Computed values

Compound & Symmetry & Case & Theory & Result \\
\hline
rhombohedral Ba4Cr2MoO12W & R-3m, no. 166 & - & r²SCAN+U & calculated band gap 0.63 eV \\
orthorhombic Ag3RbSe5Sm2 & Cmcm, no. 63 & - & r²SCAN+rVV10 & rms displacement along one axis at 0 K (Rb) 0.055 Å; rms displacement along one axis at 0 K (Ag) 0.048 Å; rms displacement along one axis at 0 K (Sm) 0.037 Å; rms displacement along one axis at 0 K (Se) 0.043 Å \\
rhombohedral CrInO6Sr3 & R-3c, no. 167 & 300 K & r²SCAN+U & median free path (heat carriers) 32 nm; median speed (heat carriers) 3.1 km/s; median lifetime (heat carriers) 8.8 ps \\
monoclinic Cl3O7Pr3Si2 & P21, no. 4 & - & DFT (r2SCAN) & vibrational free energy (50 K) 67 meV/atom; vibrational free energy (100 K) 65 meV/atom; vibrational free energy (200 K) 54 meV/atom; vibrational free energy (298 K) 34 meV/atom; vibrational free energy (600 K) -61 meV/atom; vibrational free energy (1000 K) -242 meV/atom \\